Calculated properties

Formula & Case & Method & Remark & Result \\
\hline
clean (001) surface of C54-type TiSi$_2$ & reaction Ru(C6H6)(chd) → C12H13Ru* + H* (by C-H scission; Ru(C6H6)(chd) = (benzene)(1,3-cyclohexadiene)ruthenium), lateral cell area 1.57 nm², under 10 Pa of gas & transition-state theory on r2SCAN+rVV10 & this method missed its lab check on sticking probabilities; a higher saddle may lie on the way; the slab has a lower form & log10 of the reverse rate constant in s⁻¹ (250 °C) 9.3; log10 of the reaction probability per collision (250 °C) 0.0 \\
amorphous Al$_2$O$_3$ film surface with an areal OH density of 7.2/nm² & reaction C8H11O2Si* + H2 → C8H12O2Si + H* at a full inhibitor layer of trimethoxy(phenyl)silane (bound by SiPh(OMe)3 + H* → SiC8H11O2* + CH4O; 1.8 per nm²), in-plane cell area 1.11 nm² & ωB97M-V//r2SCAN+rVV10 & r2SCAN+rVV10 missed its lab check on layers' densities and losses; a higher saddle may lie on the way; one patch of a glass that a learned potential made; the slab has a lower form & activation barrier (from the adsorbed state) 2.19 eV; transition-state energy (relative to the separated reactants) 2.07 eV \\
methylated amorphous SiO$_2$ as a model for SiOCH, with 2.8 Si–CH$_3$ nm⁻² and 1.4 OH nm⁻² & reaction O-H* + Cu(dmap)2 → O-Cu(dmap)* + Hdmap (Cu(dmap)2 = bis(1-dimethylamino-2-propoxo)copper), lateral cell area 1.45 nm², under 10 Pa of gas & transition-state theory on optB88-vdW//r2SCAN+rVV10 & not checked against measurements; one patch of a glass that a learned potential made; the slab may have a lower form & Arrhenius activation energy of desorption of the gaseous product (250 °C) 1.07 eV; log10 of the rate constant of desorption of the gaseous product in s⁻¹ (250 °C) 9.0 \\
amorphous HfO$_2$ film surface with an areal OH density of 6.7/nm² & reaction SiMe3(NHSiMe3) → SiMe3* + NHSiMe3* (with one of the surface's OH pulled off it and onto the Si, so that the unit has no bond to the surface; SiMe3(NHSiMe3) = hexamethyldisilazane), lateral cell area 1.19 nm², under 10 Pa of gas & transition-state theory on optB88-vdW//r2SCAN+rVV10 & r2SCAN+rVV10 missed its lab check on sticking probabilities; one patch of a glass that a learned potential made; with estimated vibrations & log10 of the rate constant of the reaction from the adsorbed state in s⁻¹ (250 °C) -1.2 \\
Si0.5Ge0.5(100)-(2×1), with one H on each dimer atom versus amorphous Si3N4 with 4.3 NH2 and 4.3 NH per nm² & initial uptake of MoF6 with no inhibitor, under 10 Pa of precursor & transition-state theory on optB88-vdW//r2SCAN+rVV10 (no better than guessing on published processes) & r2SCAN+rVV10 missed its lab check on sticking probabilities; first steps on ideal surfaces, not a film's selectivity; one patch of a glass that a learned potential made; the limits are for a further step that takes 1 s or no time; the slab has a lower form; this approach missed its lab check on selectivity; uptake on H-terminated SiGe may be too high & lower limit of log10 of the uptake rate on H-terminated SiGe over that on Si3N4 (250 °C) -8.0; lower limit of log10 of the uptake rate on H-terminated SiGe over that on Si3N4 (400 °C) -5.3; lower limit of log10 of the uptake rate on H-terminated SiGe over that on Si3N4 (550 °C) -4.8; upper limit of log10 of the uptake rate on H-terminated SiGe over that on Si3N4 (250 °C) -6.2; upper limit of log10 of the uptake rate on H-terminated SiGe over that on Si3N4 (400 °C) -4.2; upper limit of log10 of the uptake rate on H-terminated SiGe over that on Si3N4 (550 °C) -3.8 \\
clean CoSi$_2$(111) terminated by a Si-Co-Si trilayer & reaction [C6H6N]* + MoCl5 → Cl* + [C6H6N]MoCl4 at a full inhibitor layer of aniline (bound by aniline → C6H6N* + H*; 3.6 per nm²), less one molecule per cell,, lateral cell area 1.10 nm², under 10 Pa of gas & transition-state theory on rev-vdW-DF2//r2SCAN+rVV10 & not checked against measurements; from a constrained structure, not a true saddle; with estimated vibrations & log10 of the net rate per site in s⁻¹, ignoring competing reactions (250 °C) 4.1; log10 of the net rate per site in s⁻¹, ignoring competing reactions (400 °C) 4.1; log10 of the net rate per site in s⁻¹, ignoring competing reactions (550 °C) 4.0 \\
clean platinum (111) surface & reaction Ru(chd)(CO)3 → Ru(chd)(CO)2* + CO* (Ru(chd)(CO)3 = tricarbonyl(1,3-cyclohexadiene)ruthenium), in-plane cell area 1.07 nm² & r2SCAN+rVV10 & this method missed its lab check on barriers; a higher saddle may lie on the way; an unconfirmed saddle; its electronic state is in doubt; the adsorbed molecule has a nearly broken bond & activation barrier (from the adsorbed state) 0.07 eV \\
amorphous WO3 with 4.1 OH per nm² (a model of tungsten's native oxide), carrying the product of O-H* + Ru(dmbd)(CO)3 → O-Ru(CO)3(dmbd·H)* & H2 adsorbed, in-plane cell area 1.46 nm² & r2SCAN+rVV10 & not checked against measurements; one patch of a glass that a learned potential made & molecular adsorption energy (negative if bound) -0.11 eV \\